Ba2SrMgO (P4/mmm), neutral vacant oxygen site (VO), 30-site supercell, all Δμ = 0 relative to the elemental phases by DFT-PBEsol → E_f 5.7 eV
CrMn3Te8 (R-3m) by hybrid DFT (HSE06) → D(E) averaged from about 0.4 eV below to about 0.4 eV above EF 0.322 states/eV per atom, spin polarization near EF 48.45 %, maximum local spin moment 4.008 Bohr magnetons
Nb3VGa2C2 (P3m1), (11-20) surface plane, d_slab = 7.7 Å by DFT (LDA) (remark: doubtful: it includes the strain energy of another functional's geometry) → surface formation energy 2.9 J/m²
Y2Co3ZnGe4 (C222) by BEEF-vdW → D(E) averaged from about 0.4 eV below to about 0.4 eV above EF 0.714 states/eV per atom, spin polarization near EF -16.02 %, maximum local spin moment 0.834 Bohr magnetons
SrMgIrGe2 (I-4m2), neutral native germanium interstitial (Ge_i), 25-site supercell, all Δμ = 0 relative to the elemental phases by optB88-vdW (remark: doubtful: it includes the strain energy of another functional's geometry) → E_f 2.1 eV
CaFeGaO4 (Cmcm) by r2SCAN+rVV10 → maximum local spin moment 3.825 Bohr magnetons
MnNi4Si4Ge2 (C2) by DFT-PBEsol → total magnetic moment per atom 0.3 μB per atom
InGa5Al4P6Sb4 (Cm) by hybrid DFT (HSE06) → calculated Eg 0.4 eV
GaB4P5 (R3m), neutral B vacancy (site 3 of 4), 40-atom cell, from the pure elements by DFT-PBEsol → E_f 3.1 eV
Ti2CF2 (P-3m1) by SG4 → D(E) averaged from about 0.4 eV below to about 0.4 eV above EF 0.328 states/eV per atom
TiPtSi2 (Pmn21), (010) surface plane, d_slab = 5.6 Å by BEEF-vdW (remark: doubtful: it includes the strain energy of another functional's geometry) → surface formation energy 1.5 J/m²
RuCu5 (C2/m) by PET-OMAD-S (machine-learned potential) → shear modulus (VRH average) 62.02 GPa, Young's modulus (Voigt–Reuss–Hill average) 166.4 GPa, Poisson's ratio (Voigt–Reuss–Hill average) 0.342, vL (polycrystal) 5.117 km s⁻¹, aggregate shear-wave velocity VS 2.509 km s⁻¹, ΘD (elastic) 368.9 K
ZrSi2C3 (Cm) by MACE-MPA-0 (machine-learned potential) → cell volume per atom 12 Å3/atom
SrSnS3 (Cmcm), substitutional tellurium impurity at the sulfur site (TeS) (5-fold site), 1-in-18 replacement by hybrid DFT (HSE06) → calculated max. energy gap near EF 0.890 eV, calculated gap between the highest occupied and lowest unoccupied levels 0.890 eV
Fe6Co (I4/mmm), (001) surface plane, d_slab = 9.8 Å by BEEF-vdW (remark: doubtful: it includes the strain energy of another functional's geometry) → surface formation energy 2.4 J/m²
Rb2TiCl4Br2 (I4/mmm) by N12-SX → calculated max. energy gap near EF 3.106 eV, calculated gap between the highest occupied and lowest unoccupied levels 3.106 eV
VTiSi4 (F222), (110) surface plane, d_slab = 6.0 Å by DFT (r2SCAN) → WF 4.3 eV
In2Au2Sn3 (I4mm), substitutional mercury impurity at the indium site (HgIn) (12-fold site), 1-in-10 replacement by optB88-vdW → D(E) averaged from about 0.4 eV below to about 0.4 eV above EF 0.406 states/eV per atom
Si3CSn2 (Cm), (010) surface plane, d_slab = 7.7 Å by DFT (LDA) → D(E) averaged from about 0.2 eV below to about 0.2 eV above EF 0.457 states/eV per atom
CoFCl (P21/m), free-standing 2D crystal, 1-layer by mTASK → EA 3.7 eV
Y2PoTe (P4/mmm) by hybrid DFT (HSE06) → D(E) averaged from about 0.4 eV below to about 0.4 eV above EF 0.623 states/eV per atom, mixing enthalpy with respect to Fm-3m YPo and Fm-3m YTe 10.37 meV/atom
Y2IrIn (P4/mmm) by hybrid DFT (HSE06) (remark: doubtful: it includes the strain energy of another functional's geometry) → E_f -0.8 eV per atom
MoRh3Al2 (P4/mmm), Cu substituting for Rh (13-fold site), 1 in 12 by WC (remark: doubtful: it includes the strain energy of another functional's geometry) → substitutional energy 1.5 eV
CoPt3Ni2 (C2/m) by DFT (LDA) → total magnetic moment per atom 0.7 μB per atom
Ba2Al (I4/mmm), substitutional zinc impurity at the aluminum site (ZnAl), 1-in-9 replacement by DFT (r2SCAN) → D(E) averaged from about 0.4 eV below to about 0.4 eV above EF 0.838 states/eV per atom
Pt3Ni4 (R-3m), (11-20) surface, 6.6 Å film by DFT (r2SCAN) → WF 4.8 eV
ZrPdAg (P63/mmc) by DFT (r2SCAN) → a 4.748 Å, length of lattice vector c 5.556 Å, D_calc 9.356 g/cm³, average distance from each atom to its closest neighbor 2.753 Å, shortest interatomic distance 2.741 Å
VSiTe (P4/nmm), sheet, 2 layers by rVV10 → cleavage energy 0.5 J/m²
MgFe4Sn6 (I-42m), (001) surface plane, d_slab = 9.5 Å by BEEF-vdW (remark: doubtful: it includes the strain energy of another functional's geometry) → surface formation energy 0.7 J/m²
Au5Cu6Zn (Immm), (001) surface plane, d_slab = 17.7 Å by DFT (r2SCAN) → surface formation energy 1.2 J/m²
IrIn6 (P4/mmm), substitutional germanium impurity at the indium site (GeIn) (site 1 of 3), 1-in-24 replacement by DFT-PBEsol → D(E) averaged from about 0.4 eV below to about 0.4 eV above EF 0.426 states/eV per atom
Zr2SOH2Br2 (Pm) by HSE06+D3 → electron band mass 1.56 m_0